{"compound": "monoclinic HfO2(001) surface after amination, with 3.8 bridging NH2 per nm² and 3.8 bridging OH per nm²", "system": "band of the bend of OH bonded to two Hf (the 2nd highest in wavenumber of 3 such; one mode per cell) at the reacting site after the step N-H* + MoO2Cl2 → N-MoO2Cl* + HCl, 1.1 nm² supercell", "method": "PBEsol", "remark": "not checked against measurements; the product may have lower forms", "IR intensity per cell with the field normal to the surface [km/mol]": 0.0}
{"compound": "amorphous In-Ga-Zn oxide (In:Ga:Zn = 2:1:1)", "system": "In atom (with a share of the trapped electrons; neighbours O at 2.19, 2.25, 2.25, 2.31 and 2.32 Å; nearest metal In at 2.85 Å; 3.73 Å from the defect) at an O vacancy holding one H (charge -1; as H on metal; the missing O was bonded to 1 In and 2 Ga; nearest metals Ga at 1.9 Å, Ga at 2.0 Å, In at 2.3 Å, In at 3.0 Å and Zn at 3.5 Å)", "method": "HSE06 ΔSCF on r2SCAN geometries", "remark": "not checked against measurements; a learned potential made the glass; it may ionize in a larger cell; metals trap two of the electrons, and in HSE06 such forms are almost never as stable as charge +1; without the cell's charged background, about 0.2 eV higher per unit of positive charge", "core-electron binding energy shift ΔCEBE of In 3d from the In mean in the defect-free film [eV]": -0.49}
{"compound": "ZrF4 in amorphous form", "system": "reaction Zr* + 4 F* + Si(CH3)3(OCH3)(g) → Zr vacancy + ZrF3(OCH3)(g) + SiF(CH3)3(g) at a top Zr atom (originally bonded to 6 F), surface unit cell of 1.39 nm²", "method": "RPBE//r2SCAN+rVV10", "remark": "r2SCAN+rVV10 missed its lab check on which materials etch; one site of one small amorphous model", "overall reaction energy per atom removed [eV]": 1.14}
{"compound": "amorphous 1:1:2 indium-gallium-zinc oxide", "system": "In atom (bonded to 6 O; 2.44 Å from the defect) at an O vacancy (charge +2; the missing O was bonded to 4 In; nearest metals In at 2.3 Å, In at 2.4 Å, In at 2.4 Å, Zn at 2.8 Å and In at 3.3 Å)", "method": "HSE06 on r2SCAN geometries", "remark": "such values missed their lab check, which had only other elements; a learned potential made the glass; includes a lasting rearrangement of the glass; the sign means little, as η is near 1", "indium-115 quadrupolar coupling C_Q [MHz]": -233}
{"compound": "a free-standing (110) film of 6 cation layers cut from rutile (P42/mnm) TiO2", "system": "2×1 cell, bare, doped with 1 Sr for Ti and 1 O vacancy per 38 Å² cell, dopants in the second cation layer", "method": "r2SCAN+rVV10", "remark": "not checked against measurements", "mean effective coordination number (ECoN) of Sr": 9.2, "mean Sr bond distance [Å]": 2.704, "average Bader charge of Sr [e]": 1.67, "separation of the closest Sr–V_O pair [Å]": 0.16, "average change in bond vectors far from the dopants [Å]": 0.05}
{"compound": "Ag", "space_group": "No. 225", "system": "diffusion of interstitial Cl, HCl and H2 partial pressures of 1 bar each, dilute-solution approximation, compound formation neglected", "method": "PBEsol + harmonic transition-state theory on rescaled r2SCAN geometries and vibrations", "remark": "not checked against measurements", "common logarithm of the permeability coefficient in atoms per metre per second at 100 °C": -31.1, "common logarithm of the permeability coefficient in atoms per metre per second at 400 °C": -9.4, "common logarithm of the permeability coefficient in atoms per metre per second at 800 °C": 0.7}
{"compound": "amorphous As2Se3 network", "system": "reaction Se-Se + H2O → Se-OH + H-Se of one molecule with one Se-Se bond, at one typical 2.37 Å bond, attacked Se bonded to 1 Se and 1 As, leaving Se bonded to 1 Se and 1 As at 101° to the bond", "method": "r2SCAN+rVV10", "remark": "this method missed its lab check on reaction energies; a learned potential made the glass", "energy change on reaction, starting from the free gas and the gas-free glass (negative when favoured) [eV]": 1.10}
{"compound": "dissociation of adsorbed H2 into 2 H adatoms on Ir(211) at an acetylacetonate coverage of 2.2 nm⁻²", "system": "1.82 nm² cell, acac: acetylacetonate", "method": "harmonic transition-state theory on rev-vdW-DF2", "remark": "this method missed its lab check on clean surfaces' barriers; the saddle is mainly another motion than the bond's breaking", "300 °C reverse rate constant per site at unit coverages, log10(k/s⁻¹)": 4.8, "log10 of the reactive sticking coefficient at 300 °C, neglecting site blocking by the layer": -2.2}